1. In2Te5 (space group I4/m), +2.25% uniaxial strain along [001], other dimensions held: DFT-PBEsol energy relative to the unstrained cell 2.701 meV/atom, uniaxial stress, positive in tension 1.145 GPa